When an O atom (bonded to 1 Ga and 2 Zn; 3.40 Å from the defect) at interstitial H (charge -1; as H on metal; nearest metals Zn at 1.7 Å, Zn at 1.8 Å, Ga at 3.3 Å, In at 3.5 Å and In at 3.6 Å) in amorphous InGaZnO4 of low density (5.24 g/cm³) is calculated with HSE06 on r2SCAN geometries (remark: such values missed their lab check; a learned potential made the glass; usually not the lowest form at this charge; includes a lasting rearrangement of the glass), the oxygen-17 quadrupolar coupling C_Q is 4.43 MHz.